Calculated properties

At the r²SCAN level, Rb2AsOF5 (I4mm) (-0.5% biaxial strain in the (110) plane) shows an energy relative to the unstrained cell of 0.082 meV/atom and a mean in-plane stress, positive in tension of -0.149 GPa.
At the HSE06 level, Pb4GeSn3 (Amm2) (-2.4% biaxial strain in the (010) plane) shows a volume of 35.6 Å³/atom.